Within PBEsol ΔSCF on r2SCAN+rVV10 geometries, a C atom (bonded to H, O and C, and to O of the surface) of intact adsorbed MeCHO on monoclinic ZrO2(-111) hydroxylated to 4.5 bridged OH groups/nm² (θ = 0.75 nm⁻²) (remark: not checked against measurements; a bond of the surface opens) is found to have a core-level C 1s binding-energy shift (relative to C bonded to H, O and C in gaseous MeCHO) of -1.58 eV.
N on P's site next to O on P's site in zinc-blende InP (F-43m) (charge 0, spin 1/2, about Cs symmetry, nucleus: N with 4 In at 2.23 to 2.25 Å, part of the defect, 2.25 Å from the atom with the most spin) was studied in r2SCAN on HSE06 geometries (remark: in a test radical the isotropic part was over 25% off the all-electron value), where its a_iso(¹⁴N) equals 46.7 MHz and its nitrogen-14 anisotropic hyperfine parameter (A∥ − a)/2 equals 3.48 MHz.
Within LAK on r2SCAN geometries, cubic ZnS (F-43m) with Cl/(Cl+S) = 3.12% (8.0×10²⁰ cm⁻³) (neutral dopants arranged periodically, fixed undoped r2SCAN cell, without spin-orbit interaction) (remark: not checked against measurements) is found to have an εF − εc for rigid undoped-host bands at matched electron concentration of 0.923 eV and a density of states at the Fermi energy for a rigid-band model of the pristine host with equal electron density of 3.3e+21 per eV per cm³.
Within DFT-r2SCAN, an unsupported (0001) film with a thickness of 0.22 nm, made of hexagonal rhenium (#194) (1-atomic-layer slab) (remark: this method missed its lab check on elements' work functions; the relaxation wasn't fully converged; magnetic here, unlike the bulk, perhaps spuriously) is found to have a work function of 5.57 eV.